Calculated properties

Formula & Symmetry & Method & Remark & Result \\
\hline
Tl3VSe2S2 & Fmm2 & r²SCAN & - & max. Γ phonon freq. (computed cell) 471.8 cm-1; ΔE_mix vs. I-43m Tl3VS4 and I-43m Tl3VSe4 -1.818 meV per atom \\
HfSe8Sn3 & P-3m1 & rVV10 & - & max. Γ phonon freq. (computed cell) 216.5 cm-1; ΔE_mix vs. P-3m1 SnSe2 and P-3m1 HfSe2 40.98 meV per atom \\
CGe4Si2Sn & Pm & HSE & - & max. Γ phonon freq. (computed cell) 644.4 cm-1; ΔE_mix vs. Pm SnSi6C and Pm SnGe6C 29.01 meV per atom \\
Ca2MnO6Se & I4/m & PET-OMat-S (machine-learned potential) & not the ground state & max. Γ phonon freq. (computed cell) 570.7 cm-1 \\
ordered TaAs0.25P0.75 & Cm & GGA-PBEsol & - & max. Γ phonon freq. (computed cell) 411.8 cm-1 \\
In2S3Se3Y2 & P1 & r²SCAN & - & max. Γ phonon freq. (computed cell) 307.7 cm-1; ΔE_mix vs. R3c YInSe3 and R3c YInS3 4.427 meV per atom \\
ordered Mg0.25Cd0.75S & P-43m & GGA-PBEsol & - & max. Γ phonon freq. (computed cell) 332.1 cm-1; ΔE_mix vs. F-43m MgS and F-43m CdS 0.529 meV per atom \\
Au4BrClK5Rb & Imm2 & GGA-PBEsol & - & max. Γ phonon freq. (computed cell) 149.7 cm-1; ΔE_mix vs. I4/mmm Rb6Au4BrCl and I4/mmm K6Au4BrCl 1.106 meV per atom \\
Al3AsInN2P & Pmm2 & MACE-MPA-0 (machine-learned potential) & doubtful: it relaxed to a cell whose proportions differ from the given one's by over 8% & max. Γ phonon freq. (computed cell) 579.3 cm-1; ΔE_mix vs. Pmm2 In4N2PAs and Pmm2 Al4N2PAs -3.640 meV per atom \\
F2La2SeTe & Amm2 & GGA-PBEsol & - & max. Γ phonon freq. (computed cell) 309.2 cm-1 \\
CrSi4W & F222 & SevenNet-l3i5 (machine-learned potential) & - & max. Γ phonon freq. (computed cell) 437.7 cm-1 \\
AgSeSrTe2Y & Cmcm & HSE & - & max. Γ phonon freq. (computed cell) 173.5 cm-1 \\